Li2NiAlO4 (C2/m, #12) (-0.75% biaxial strain parallel to (001)) was studied in PBE, where its magnetic moment equals 0.1 μ_B/atom. TiPtTe4 (P2/m, #10) was studied in r2SCAN+rVV10, where its magnetic moment equals 0.0 μ_B/atom. K4RuIrO6 (C2, #5) was studied in PBE, where its magnetic moment equals 0.1 μ_B/atom. Ru3Co6Ag5 (P3m1, #156) was studied in PBE, where its magnetic moment equals 0.6 μ_B/atom. Mn2NbVO7 (Ima2, #46) was studied in r²SCAN, where its magnetic moment equals 0.0 μ_B/atom. TiIrCoNi (Pmmm, #47) was studied in TPSS, where its magnetic moment equals 0.3 μ_B/atom. HgFeAl4Se8 (F-43m, #216) was studied in LDA, where its magnetic moment equals 0.3 μ_B/atom. Cd3MnAs2I2 (P3m1, #156) (-1% uniaxial deformation along [1-100]) was studied in PBE, where its magnetic moment equals 0.6 μ_B/atom. La3MnBr3 (Pm-3m, #221) (ferromagnetic) was studied in LDA (remark: doubtful), where its magnetic moment equals 0.2 μ_B/atom. Lu5Co4Ni15C6 (P6/mmm) was studied in PBE, where its magnetic moment equals 0.0 μ_B/atom. CrGe2S3 (Immm, #71) (+2.4% uniaxial deformation along [001]) was studied in PBEsol, where its magnetic moment equals 0.7 μ_B/atom. Within revPBE, cubic spinel CuRh2O4 (+1% biaxial strain parallel to (001)) is found to have a magnetic moment of 0.0 μ_B/atom. Within PBEsol+U, potassium tetrafluorocobaltate(II) (Fmmm, #69) is found to have a magnetic moment of 0.0 μ_B/atom. Within PBEsol, a free-standing 2D crystal of manganese chloride (constrained to the CoCl2 lattice) is found to have a magnetic moment of 1.7 μ_B/atom. chromium disulfide (Fd-3m, #227) (R-3m symmetry prior to optimization) was studied in r²SCAN, where its magnetic moment equals 0.7 μ_B/atom. Within PBEsol, MnCoPdNi (Pmmm, #47) (-1% biaxial strain parallel to (001)) is found to have a magnetic moment of 1.3 μ_B/atom. MnNiCl2I2 (Cm, #8) (uniaxial ε_[001] = +2.4%, ε⊥ = 0) was studied in rev-vdW-DF2, where its magnetic moment equals 1.2 μ_B/atom. ordered MnS0.5Se0.5 (P3m1, #156) was studied in PBEsol (remark: not the ground state), where its magnetic moment equals 2.5 μ_B/atom. Within PBEsol, Fe6CoNi (Amm2, #38) (+1% (001) biaxial strain, out-of-plane dimension fixed) is found to have a magnetic moment of 2.2 μ_B/atom. VAsBr (P3m1, #156) (-2% uniaxial deformation along [1-100]) was studied in optB88-vdW, where its magnetic moment equals 0.2 μ_B/atom. Sr2MnPtO6 (P4/mmm, #123) was studied in PBE, where its magnetic moment equals 0.3 μ_B/atom. Within AM05, gamma-Fe2SiO4 (Fd-3m) is found to have a magnetic moment of 1.1 μ_B/atom. Y2TiCrO7 (Cmc2_1, #36) was studied in PBE+U, where its magnetic moment equals 0.0 μ_B/atom. WReS4 (P-6m2) was studied in r²SCAN, where its magnetic moment equals 0.2 μ_B/atom. Within PBE+U, CsCaVF6 (Imma, #74) is found to have a magnetic moment of 0.0 μ_B/atom. O3-NaTiS2 (R-3m) was studied in WC, where its magnetic moment equals 0.1 μ_B/atom. Fe3NiO (Pm-3m, #221) was studied in r²SCAN, where its magnetic moment equals 1.6 μ_B/atom. Within PBEsol, Fe4Ni (R-3m) (at 6 GPa) is found to have a magnetic moment of 1.1 μ_B/atom. In the lab, Fe0.8Ni0.2 (alloy) at ambient pressure shows a saturation moment per atom of 2.22 μB. Within PBEsol, HfZr2VO8 (C222, #21) is found to have a magnetic moment of 0.1 μ_B/atom. Within WC, NbMoV2Se8 (Pmmm, #47) (remark: doubtful) is found to have a magnetic moment of 0.1 μ_B/atom. Na2InCrO4 (C2/m, #12) (+1.5% (001) biaxial strain, out-of-plane dimension fixed) was studied in PBE, where its magnetic moment equals 0.4 μ_B/atom. Within PBE, Ni (Im-3m) is found to have a magnetic moment of 0.6 μ_B/atom. Experimentally, Ni (bcc, Im-3m) has a saturation moment per atom of 0.52 μB (film under 3.5 nm thick on GaAs(001)).